RbAgGeF6 in No. 156, uniaxial [0001] strain of +1.6%, laterally clamped by HSE06@PBE => computed smallest direct gap 5.078 eV
zinc-blende cadmium telluride in No. 216, under uniaxial strain of +0.8% in the [001] direction by PW91 => computed band gap 0.6 eV; vs measured: unstrained CdTe (F-43m): band gap 1.45 eV (298 K)
mercury thiogallate (HgGa2S4) in No. 111 by PET-OMAD-S+D3(BJ) (machine-learned potential) (remark: without LO-TO splitting) => top optical phonon 340 cm-1
fluorite hafnium dihydride by PBE (remark: doubtful: the average over energy may be far from the value at the Fermi level itself, and can even change the other way) => density of states within about 0.2 eV of the Fermi level 0.414 states/eV per atom